Calculated properties

crystal & symmetry & method & result \\
\hline
Zn$_2$Au$_4$Sr$_3$ & #12 & r2SCAN meta-GGA & lightness (L*) 79; colour parameter a* 1; b* (CIELAB color) 0.00; C* 1 \\
BaCaMgSn2 & I-4m2 & r2SCAN meta-GGA & mean atoms-in-molecules (AIM) basin volume for Ba 32.1 Å³; mean atoms-in-molecules (AIM) basin volume for Ca 15.9 Å³; mean atoms-in-molecules (AIM) basin volume for Mg 11.5 Å³; mean atoms-in-molecules (AIM) basin volume for Sn 52.8 Å³ \\
SnCa$_2$SbN & #123 & r2SCAN meta-GGA & electric field gradient V$_{zz}$ at Ca -7.30 ×10²¹ V/m²; η of the EFG at Ca 0.12; abs(C$_Q$) for Ca 7.20 MHz; position of the highest-frequency peak in the calcium NQR spectrum 1.54 MHz; electric field gradient V$_{zz}$ at Sn -5.29 ×10²¹ V/m²; η of the EFG at Sn 0.00 \\
Sn$_2$InZr & #123 & r2SCAN meta-GGA & ħω_p (intraband, unscreened) 5.08 eV; smallest principal Drude plasma energy ħω_p 4.94 eV; first (lowest) plasmon energy 14.13 eV; LSPR quality factor −ε′/ε″ (λ = 633 nm) 0.39; solar absorptance α$_s$ (opaque) 35 %; luminous transmittance of a 10 nm thick film 17 % \\